Computed values

## orthorhombic AgAuCaMgZn in C222_1
MACE-MPA-0 (machine-learned potential) results
cell volume per atom: 21.7 Å^3/atom

## LiMgN in F-43m
LDA results
cell volume per atom: 9.9 Å^3/atom

## InGaAlN3 in P3m1, at 2.5 GPa
LDA results
cell volume per atom: 11.9 Å^3/atom

## tetragonal BiOS in I4/mmm
LDA results
cell volume per atom: 18.3 Å^3/atom

## hexagonal Ga2SeTe in P-6m2, ε_[11-20] = +1.2%, uniaxial
HSE06+D3 results
cell volume per atom: 28.0 Å^3/atom

## rhombohedral BeCdZn2Te4 (beryllium cadmium zinc telluride) in R3m
r²SCAN results
cell volume per atom: 28.7 Å^3/atom

## orthorhombic CaLaSi2 (calcium lanthanum silicide) in Pmc2_1
PBEsol results
cell volume per atom: 23.9 Å^3/atom

## orthorhombic Ge2Si2TiZr in F222
r²SCAN results
cell volume per atom: 16.2 Å^3/atom

## orthorhombic Sn2Pb3Si3 (tin lead silicide) in Amm2
N12 results
cell volume per atom: 30.8 Å^3/atom

## Y4LaAl5 in P4/mmm
PBEsol results
cell volume per atom: 23.4 Å^3/atom

## cubic YWF6 (yttrium tungsten fluoride) in Fm-3m
OFR2 results
cell volume per atom: 18.5 Å^3/atom

## tetragonal intermetallic HfRh4Zn2Ga in P4/mmm
PBEsol results
cell volume per atom: 14.0 Å^3/atom

## orthorhombic intermetallic Ta5Pd in Cmmm
HSE06 results
cell volume per atom: 17.4 Å^3/atom

## LuIn3GaN5 in R3m
BLYP results
cell volume per atom: 16.2 Å^3/atom

## VZrTa2Ge2 in I4mm
r²SCAN results
cell volume per atom: 17.5 Å^3/atom

## ZrTiNb2N2 in Pm
r²SCAN results
cell volume per atom: 13.7 Å^3/atom